Calculated properties

transition-state theory on rev-vdW-DF2//r²SCAN+rVV10 gives the reaction C12H28NSi* + H2O → SiMe2(nOct)(NMe2) + OH* at a full inhibitor layer of (dimethylamino)dimethyl(octyl)silane (bound by SiMe2(nOct)(NMe2) → SiC12H28N* + ½ H2; 1.3 per nm²) on Cu(111) (clean surface) (1.48 nm² supercell, gas pressure 10 Pa) (remark: r2SCAN+rVV10 missed its lab check on layers' densities and losses; crowded by its periodic images) a common logarithm of the net per-site reaction rate in s⁻¹ at 150 °C, competition from other reactions ignored of -6.4, a common logarithm of the net per-site reaction rate in s⁻¹ at 250 °C, competition from other reactions ignored of -5.0, a common logarithm of the net per-site reaction rate in s⁻¹ at 350 °C, competition from other reactions ignored of -3.9 and a common logarithm of the net per-site reaction rate in s⁻¹ at 450 °C, competition from other reactions ignored of -3.2.

transition-state theory on HSE06-D3(BJ)//r²SCAN+rVV10 gives the reaction HfCl4 → HfCl3* + Cl* at a full inhibitor layer of phenylphosphonic acid (bound by PhPO3H2 + OH* → PC6H5O3* + H* + H2O; 3.3 per nm²), less one molecule per cell, on amorphous HfO2 with 6.7 OH per nm² (1.19 nm² cell, gas at 10 Pa) (remark: not checked against measurements; one patch of a glass that a learned potential made; with estimated vibrations) a log k (base 10, k in s⁻¹) for the surface reaction from the adsorbed state at 250 °C of 3.6.

r²SCAN+rVV10 predicts that the reaction AlMe3 → AlMe2* + Me* (AlMe3 = trimethylaluminium) at a full inhibitor layer of aniline (bound by aniline → C6H6N* + ½ H2; 2.7 per nm²), less one molecule per cell, on bare W(110) (1.48 nm² cell) has an Al–C distance of the forming or breaking bond in the activated complex of 2.44 angstrom, an Al–W distance of the forming or breaking bond in the activated complex of 2.73 angstrom and a C–W distance of the forming or breaking bond in the activated complex of 2.33 angstrom.

transition-state theory on r²SCAN+rVV10 gives the reaction [C4H9S]* + HfCl4 → Cl* + [C4H9S]HfCl3* at a full inhibitor layer of butanethiol (bound by BuSH → C4H9S* + ½ H2; 5.7 per nm²), less one molecule per cell, on Ru(0001), with a quarter layer of O in hcp hollows (2×2) (1.76 nm² cell, gas at 10 Pa) (remark: not checked against measurements; from a constrained structure, not a true saddle; the reference layer relaxed to a lower form; the top may be a constrained point on the way into the layer; with estimated vibrations) a common logarithm of the net per-site reaction rate in s⁻¹ at 150 °C, competition from other reactions ignored of -17.7, a common logarithm of the net per-site reaction rate in s⁻¹ at 250 °C, competition from other reactions ignored of -14.3 and a common logarithm of the net per-site reaction rate in s⁻¹ at 350 °C, competition from other reactions ignored of -12.0.

transition-state theory on rev-vdW-DF2//r²SCAN+rVV10 predicts that the reaction Mo(CO)6 → Mo(CO)5* + CO* at a full inhibitor layer of CF3COOH (bound by CF3COOH → C2O2F3* + ½ H2; 5.6 per nm²), less one molecule per cell, on bare TiN(100) (1.78 nm² cell, gas at 10 Pa) (remark: not checked against measurements; from a constrained structure, not a true saddle; the product can fall back, so it assumes a further step that takes 1 s; with estimated vibrations) has a common logarithm of the net per-site reaction rate in s⁻¹ at 150 °C, competition from other reactions ignored of -24.4, a common logarithm of the net per-site reaction rate in s⁻¹ at 250 °C, competition from other reactions ignored of -22.8 and a common logarithm of the net per-site reaction rate in s⁻¹ at 350 °C, competition from other reactions ignored of -21.7.

transition-state theory on optB88-vdW//r²SCAN+rVV10 predicts that H2 adsorbed on methylated amorphous SiO2 (a model of SiOCH), with 2.8 Si-CH3 and 1.4 OH per nm², carrying the product of O-H* + Mo(NMe2)4 → O-Mo(NMe2)3* + HNMe2 (1.45 nm² supercell, gas pressure 10 Pa) (remark: not checked against measurements; a bond of the adsorbed molecule is much longer than in the gas; one patch of a glass that a learned potential made; the slab may have a lower form) has a log10 of the equilibrium fractional coverage of the molecular (non-dissociated) precursor state at 250 °C, ignoring its reactions of -9.7.